Calculated properties

MgCuPdAu (Pmmm, #47) by PET-OMAD-S (machine-learned potential) → VRH shear modulus G 54.19 GPa, Hill-averaged Young's modulus 142.8 GPa, Poisson's ratio (Hill) 0.317, longitudinal sound speed in the polycrystalline material 4.276 km/s, transverse sound velocity v_t of the polycrystalline aggregate 2.212 km/s, elastic Debye temperature θ_D 301.2 K
Pb4SSe2Te (P2/m) by PBEsol → VRH shear modulus G 29.11 GPa, Hill-averaged Young's modulus 73.62 GPa, Poisson's ratio (Hill) 0.265, longitudinal sound speed in the polycrystalline material 3.329 km/s, transverse sound velocity v_t of the polycrystalline aggregate 1.883 km/s, elastic Debye temperature θ_D 203.0 K